First-principles data

1. HfZrO4 (Pc, No. 7), point defect Cr_Hf, polar orthorhombic phase, Hf and Zr in alternate (001) planes, charge -2, spin 2, about C1 symmetry, nucleus: Cr with 5 O at 2.05 to 2.28 Å, part of the defect and with the most spin: PBEsol on HSE06 geometries (remark: not checked against measurements) eQV_zz/h at the ⁵³Cr nucleus 18.4 MHz